Computed values

Compound, System, Method, Shortest Ti-N distance (center to ligand) [Å], Longest Ti-N distance (center to ligand) [Å], Smallest N-Ti-N angle [degrees], Largest N-Ti-N angle [degrees]
gaseous Ti(NCO)(NMe2)3⁺, "doublet, cation of: tris(dimethylamido)(isocyanato)titanium", ωB97X-D3(BJ), 1.835, 2.086, 100, 116